Simulation summary

one-shot HSE06 on r2SCAN+rVV10 orbitals and geometries run on slab model of the monoclinic ZrO2 (-101) surface (P21/c, free-standing, 8 cation layers), 1 O replaced by NH on each surface per 35 Å² cell (remark: not checked against measurements; sensitive to the arrangement of H; the k-mesh can miss a band edge) finished: ionisation energy (mean of both faces) = 6.22 eV, electron affinity (mean of both faces) = 1.61 eV, calculated band gap (counting any surface states) = 4.61 eV
r2SCAN+rVV10 run on slab model of the tetragonal HfO2 (101) surface (P42/nmc, free-standing, 3 cation layers), indexed using lattice constants 3.6 × 3.6 × 5.2 Å, uncoated, variable-cell relaxation in plane, as-cut area basis (remark: not checked against measurements; the film left that phase as it relaxed, and what it became depends on the search; the k-mesh can miss a band edge) finished: ionisation energy (mean of both faces) = 7.65 eV, electron affinity (mean of both faces) = 2.82 eV, calculated band gap (counting any surface states) = 4.83 eV
r2SCAN+rVV10 run on free-standing (111) slab of polar orthorhombic (Pca21) Hf0.5Zr0.5O2 with 5 cation layers, [001] polar axis, alternating Hf/Zr cation planes, F⁻ adsorption on the positive face and F-for-O substitution on the negative face, 1 of each per 91 Å² (1×2) cell (remark: not checked against measurements; the k-mesh can miss a band edge) finished: ionisation energy (polarization's positive face) = 6.54 eV, ionisation energy (polarization's negative face) = 7.11 eV, electron affinity (polarization's positive face) = 2.95 eV, electron affinity (polarization's negative face) = 3.52 eV, calculated band gap (counting any surface states) = 3.59 eV